{"compound": "gas-phase PtCl(CO)2 fragmenting into Pt(CO)2 and atomic chlorine", "method": "PBE0-D3(BJ)//ωB97X-D3(BJ)", "remark": "not checked against measurements", "bond dissociation energy at 0 K [eV]": 2.16}
{"compound": "gas-phase MoOCl2 fragmenting into MoCl2 and atomic oxygen", "method": "r2SCAN-D4//ωB97X-D3(BJ)", "remark": "not checked against measurements", "bond dissociation energy at 0 K [eV]": 6.77}
{"compound": "gas-phase dissociation ZnCpMe → ZnMe + Cp", "method": "r2SCAN-D4//ωB97X-D3(BJ)", "remark": "not checked against measurements", "bond dissociation energy at 0 K [eV]": 2.93}
{"compound": "gas-phase dissociation Mo(NtBu)F → Mo(NtBu) + F", "method": "PBE0-D3(BJ)//ωB97X-D3(BJ)", "remark": "not checked against measurements; a ground state's spin is unsure", "bond dissociation energy at 0 K [eV]": 6.38}
{"compound": "gas-phase SiCl2(OH2) fragmenting into SiCl(OH2) and atomic chlorine", "method": "r2SCAN-D4//ωB97X-D3(BJ)", "remark": "not checked against measurements", "bond dissociation energy at 0 K [eV]": 4.42}
{"compound": "gas-phase CrOBr fragmenting into CrBr and atomic oxygen", "method": "PBE0-D3(BJ)//ωB97X-D3(BJ)", "remark": "not checked against measurements", "bond dissociation energy at 0 K [eV]": 4.57}
{"compound": "gas-phase dissociation InBr3(NHMe2) → InBr3 + HNMe2", "method": "ωB97M-V//ωB97X-D3(BJ)", "remark": "not checked against measurements", "bond dissociation energy at 0 K [eV]": 1.44}
{"compound": "the gas-phase dissociation Ru(C4H6)(CO)3 → Ru(CO)3 + 1,3-C4H6", "system": "ligand: butadiene", "method": "ωB97M-V//ωB97X-D3(BJ)", "remark": "not checked against measurements", "bond dissociation energy at 0 K [eV]": 2.77}
{"compound": "the gas-phase dissociation Co(CO)(NO)(N2) → Co(CO)(N2) + NO", "method": "PBE0-D3(BJ)//ωB97X-D3(BJ)", "remark": "not checked against measurements; the double hybrid and the other functionals disagree", "bond dissociation energy at 0 K [eV]": 1.69}
{"compound": "the gas-phase dissociation AlMe2(nPr) → AlMe(nPr) + CH3", "method": "B2GP-PLYP-D3(BJ)//ωB97X-D3(BJ)", "remark": "not checked against measurements", "bond dissociation energy at 0 K [eV]": 3.46}
{"compound": "gas-phase CHF2Cl fragmenting into CHF2 and atomic chlorine", "method": "r2SCAN-D4//ωB97X-D3(BJ)", "remark": "not checked against measurements", "bond dissociation energy at 0 K [eV]": 3.55}
{"compound": "gas-phase dissociation ZnEt2(NMe3) → ZnEt2 + NMe3", "method": "PBE0-D3(BJ)//ωB97X-D3(BJ)", "remark": "not checked against measurements", "bond dissociation energy at 0 K [eV]": 0.41}
{"compound": "gas-phase dissociation W(CO)4(NCMe) → W(CO)3(NCMe) + CO", "system": "NCMe: acetonitrile", "method": "B2GP-PLYP-D3(BJ)//ωB97X-D3(BJ)", "remark": "not checked against measurements", "bond dissociation energy at 0 K [eV]": 1.92}
{"compound": "the gas-phase dissociation CoOCl2 → CoCl2 + O", "method": "CCSD(T)//ωB97X-D3(BJ)", "remark": "not checked against measurements; some of this molecule's thresholds have a large triples correction", "bond dissociation energy at 0 K [eV]": 2.00}
{"compound": "gas-phase BH2I fragmenting into BH2 and atomic iodine", "method": "B2GP-PLYP-D3(BJ)//ωB97X-D3(BJ)", "remark": "not checked against measurements", "bond dissociation energy at 0 K [eV]": 3.62}
{"compound": "the gas-phase dissociation AsMe2(NHMe) → AsMe(NHMe) + CH3", "method": "r2SCAN-D4//ωB97X-D3(BJ)", "remark": "not checked against measurements", "bond dissociation energy at 0 K [eV]": 2.34}